Calculated properties

formula & symmetry & case & functional & remark & result \\
\hline
Cu3P & P63cm & As substituting for P, 1 in 6 & hybrid DFT (HSE06) & - & ΔE$_{sub}$ 0.30 eV \\
Sc2S3 & R-3c & (10-10) surface, 3.7 Å film & hybrid DFT (HSE06) & - & valence band maximum below the vacuum level 7.05 eV \\
ordered W$_{0.5}$Mo$_{0.5}$Pt$_2$ & P4/mmm & (110) surface plane, 3.9 Å thick film & DFT (PBEsol) & - & density of states N(E) averaged over approximately E$_F$ ± 0.2 eV 1.132 states/eV per atom \\
intermetallic YRh$_2$Zn$_2$ & P4/mbm & (101) surface plane, 11.2 Å thick film & DFT (r2SCAN) & - & work function 3.37 eV \\
N$_2$OTaY & Pnma & (100) surface plane, 11.4 Å thick film & HISS+SOC & - & conduction band minimum below the vacuum level 2.93 eV \\
magnesium copper aluminum germanide (Mg$_3$CuAl$_3$Ge$_2$) & P31m & point defect $\mathrm{Ni_{Ge}}$, 1 of 6 replaced & hybrid DFT (HSE06) & - & ΔE$_{sub}$ -0.39 eV \\
intermetallic Ba$_8$Sr$_2$Ca & P$\bar{1}$ & neutral point defect $\mathrm{v_{Ba}}$ (next to 7 Ba and 1 Sr), 33-atom supercell & AM05 & - & density of states N(E) averaged over approximately E$_F$ ± 0.4 eV 1.083 states/eV per atom \\
MgY2F8 & C2/m & (001) surface, 4.3 Å film & DFT (r2SCAN) & - & conduction band minimum below the vacuum level 1.69 eV \\
Sc3MoN4 & P2/c & neutral Mo vacancy, 32-atom cell & DFT (PBEsol) & - & density of states N(E) averaged over approximately E$_F$ ± 0.4 eV 0.216 states/eV per atom \\
lanthanum iridium gallium germanide (LaIr$_2$GaGe) & P4/nmm & neutral point defect $\mathrm{Ga_{Ge}}$, 30-site supercell, all Δμ = 0 relative to the elemental phases & DFT (PBEsol) & - & energy of formation 0.29 eV \\
magnesium bismuth fluoride (MgBi$_2$F$_{12}$) & P$\bar{1}$ & point defect $\mathrm{O_{F}}$ (site 4 of 6), 1 of 24 replaced & rVV10 & - & ΔE$_{sub}$ 3.33 eV \\
Br$_2$ClIPdRb$_2$ & Amm2 & - & DFT (r2SCAN) & - & average electron effective mass 0.89 m₀ \\
intermetallic Ag$_4$Al$_3$ & R3m & neutral point defect $\mathrm{v_{Ag}}$ (site 4 of 4), 28-atom supercell & DFT (r2SCAN) & - & mean radial displacement of the defect's first coordination shell (positive outward) -0.027 Å; maximum change in position of a host atom 0.063 Å \\
pyrochlore Sc2Si2O7 & Fd-3m & - & hybrid DFT (HSE06) & - & computed bandgap energy 5.67 eV \\
intermetallic TaCo$_2$Cu & Fm$\bar{3}$m & point defect $\mathrm{Nb_{Ta}}$, 1 of 8 replaced & DFT (r2SCAN) & - & density of states N(E) averaged over approximately E$_F$ ± 0.4 eV 0.444 states/eV per atom \\
Ag$_2$FeS$_2$Se$_2$Sn & Pc & - & TM & not the ground state & largest local spin magnetic moment μ$_{spin}$ 3.178 μB \\
MgSSe$_3$Zn$_3$ & Cm & (010) surface plane, 10.0 Å thick film & hybrid DFT (HSE06) & - & computed bandgap energy 3.26 eV \\
intermetallic PdNi$_4$Cu$_4$ & I4/mmm & (001) surface plane, 5.3 Å thick film & DFT (r2SCAN) & - & density of states N(E) averaged over approximately E$_F$ ± 0.2 eV 0.880 states/eV per atom; spin polarization near the Fermi level -62.79 %; largest local spin magnetic moment μ$_{spin}$ 0.790 μB \\
SnPbCd2Br4I4 & P-1 & - & r²SCAN+rVV10 & - & hole eff. mass (directional harmonic avg.) 1.118 m₀; energy of mixing ΔE$_{mix}$ (reference states: PbCdBr$_2$I$_2$ and SnCdBr$_2$I$_2$, both in space group C2/m) 0.148 meV atom⁻¹ \\
scandium hafnium zirconium nitride (ScHf$_2$ZrN$_4$) & P2/m & neutral point defect $\mathrm{v_{N}}$ (next to 3 Hf, 1 Sc and 2 Zr), 32-site supercell, all Δμ = 0 relative to the elemental phases & PET-MAD-S 1.6 (machine-learned potential) & - & energy of formation 3.72 eV \\
Au6GeBi2 & P-3m1 & (0001) surface, 11.6 Å film & DFT (PBEsol) & - & mean nearest-neighbor separation 2.692 Å; film thickness measured between the outermost atomic centers 9.835 Å; shortest interatomic distance 2.569 Å \\
Ca2Mg3Ir & P63/mmc & (10-10) surface, 10.2 Å film & DFT (PBEsol) & - & density of states N(E) averaged over approximately E$_F$ ± 0.2 eV 0.680 states/eV per atom \\
yttrium nickel selenide (Y$_7$Ni$_2$Se$_2$) & Imm2 & - & DFT (r2SCAN) & - & ρ$_{calc}$ 5.486 g/cc; mean nearest-neighbor separation 2.859 Å; length of lattice vector a 3.820 Å; b 15.16 Å; c-axis length 9.380 Å; mean Se–neighbor distance (7 nearest neighbors) 3.037 Å \\
calcium gold antimonide (Ca$_2$Au$_6$Sb) & - & (10-10) film, ca. 11 Å thick, in the ordered crystal's own setting, outermost Au sites occupied by Cu & HSE12s & - & density of states N(E) averaged over approximately E$_F$ ± 0.2 eV 0.330 states/eV per atom \\
B$_2$Fe$_5$Si & I4/mcm & point defect $\mathrm{Mn_{Si}}$, 1 of 4 replaced & hybrid DFT (HSE06) & - & ΔE$_{sub}$ 2.45 eV \\
TaWMo2Se8 & Cm & Nb substituting for Mo (site 1 of 2), 1 in 4 & r²SCAN+D3(BJ) & doubtful: the cells may differ in a second way, such as a distortion that only some of them made, so their differences needn't come from the stated change & density of states N(E) averaged over approximately E$_F$ ± 0.4 eV 0.410 states/eV per atom \\
NbAu2 & P6/mmm & Y substituting for Nb, 1 in 9 & MACE-MPA-0 (machine-learned potential) & - & ΔE$_{sub}$ -1.39 eV \\
Hf2ZrNbS8 & P3m1 & Cl substituting for S (site 1 of 8), 1 in 32 & MACE-MPA-0 (machine-learned potential) & doubtful: it includes the strain energy of another functional's geometry & ΔE$_{sub}$ -0.39 eV \\
NaLa2C3O9F & P-6m2 & - & r²SCAN+D3(BJ)-ATM & - & computed largest gap near E$_F$ 4.314 eV; computed HOMO-LUMO energy gap ΔE$_{HL}$ 4.314 eV \\
intermetallic ScZrTiAl & P4/nmm & (100) surface plane, 8.3 Å thick film & DFT (r2SCAN) & - & density of states N(E) averaged over approximately E$_F$ ± 0.2 eV 1.222 states/eV per atom \\
ruthenium aluminum boride (Ru$_4$Al$_3$B$_2$) & P4/mmm & - & optB88-vdW & - & density of states N(E) averaged over approximately E$_F$ ± 0.4 eV 0.281 states/eV per atom \\
intermetallic Sr$_4$ZnIn & P4/mmm & (110) surface plane, 5.6 Å thick film & hybrid DFT (HSE06) & - & density of states N(E) averaged over approximately E$_F$ ± 0.2 eV 0.745 states/eV per atom \\